First-principles data

At the r2SCAN level, Cu solute at the bcc Mo Σ3 (110) twist boundary (taking the place of molybdenum atoms, 2.37 solute atoms per square nanometre) shows a minimum Cu-Mo internuclear distance of 2.66 Å, a QTAIM (Bader) atomic charge of the Cu solute of -0.43 e and a change in grain boundary normal expansion with respect to the clean boundary of -0.06 Å.
According to r2SCAN+rVV10, Cu single atom on a free-standing 1H-MoS2 monolayer with a single O-for-S substitution in the top S layer (at the top of the penetration barrier) has a r_min(Cu–Mo) of 2.37 Å and a deformation energy of the sheet of 6.46 eV.